{"formula": "SnTe2", "sg": "Fd-3m, no. 227", "xc": "GGA-PBE", "lowest optical-branch frequency at the BZ center (negative for an imaginary mode) [1/cm]": 19.64}
{"formula": "SnSi5", "sg": "P3m1, no. 156", "case": "biaxial ε∥ = -1%, (0001) plane", "xc": "GFN1-xTB (tight binding)", "lowest optical-branch frequency at the BZ center (negative for an imaginary mode) [1/cm]": 50.33}